Simulation summary

Q: What does HSE06 (partly with r2SCAN force constants) + T-matrix and Boltzmann transport give for platinum on the carbon site (PtC) in 3C-silicon carbide (space group F-43m) (charge state q = 0) (remark: the same calculation in r2SCAN missed its lab check; from a small supercell, whose images affect the defect strongly)?
A: The threshold defect concentration (lowering the lattice thermal conductivity at 300 K by 10%) is 1.7e+18 cm⁻³ and the threshold defect concentration (lowering the lattice thermal conductivity at 300 K by 50%) is 2.8e+19 cm⁻³.